DFT results

diamond cubic Si [Fd-3m], B on Si's site next to S on Si's site, charge 0, spin 1/2, about C3v symmetry, nucleus: S with 3 Si at 2.32 to 2.33 Å, part of the defect, 3.06 Å from the atom with the most spin / r²SCAN on HSE06 geometries (remark: probably depends on the cell's size) / ³³S nuclear quadrupole coupling constant: 20.0 MHz / net spin within the atom's Voronoi cell: 0.024 electrons
monoclinic hafnium oxide, sulfur-on-oxygen substitution, charge +1, spin 1/2, on the O site with 3 Hf at a mean 2.08 Å, about C1 symmetry, nucleus: S with 2 O at 2.35 to 2.58 Å and 4 Hf at 2.43 to 2.89 Å, part of the defect and with the most spin / HSE06 (remark: this charge is never the stable one) / ³³S nuclear quadrupole coupling constant: -32.5 MHz / asymmetry parameter η: 0.16 / net spin within the atom's Voronoi cell: 0.548 electrons / integrated s spin density inside the atomic PAW sphere: 0.014 electrons / atomic p spin population ρ_p (PAW sphere): 0.363 electrons / integrated d spin density inside the atomic PAW sphere: 0.005 electrons